rhombohedral LuTaC2 in #166, gap: HSE06 by Meep, on PBEsol => two-pitch best-focus delta of the mask 5.8 nm, dense-line contrast of the mask 97.6 %
Heusler Ni2MnSn in Fm-3m by r2SCAN meta-GGA => shear modulus 47 GPa, tensile modulus 128 GPa
tetragonal ordered Mg0.5Zn0.5SiAs2 in #82 by strained cells' stresses (r2SCAN) => longitudinal elastic constant supplied to AMSET 122 GPa
tetragonal MnCo2Ga3(103) surface in #123 by r2SCAN meta-GGA => surface energy per unit area 1.35 J m⁻²
cubic NaIr4Sb12(100) surface in #204 by r2SCAN meta-GGA => surface energy per unit area 0.81 J m⁻²
Bi4MgTe7 in P-3m1 by r2SCAN's bands fitted to HSE06's (with spin-orbit coupling) => band-gap energy of the bands employed, from HSE06 with spin-orbit coupling (SOC) 0.16 eV
Sr2MgGe2O7 melilite(001) surface by r2SCAN+rVV10 => surface energy per unit area 1.20 J m⁻²
tetragonal ordered Hg0.5Cd0.25Zn0.25S in #121 by PBEsol, with HSE06's band energies => electron mobility weighted by the density-of-states effective mass to the power 3/2 33 cm²/Vs, electron mobility along the c axis of a tetragonal, trigonal or hexagonal crystal 690 cm²/Vs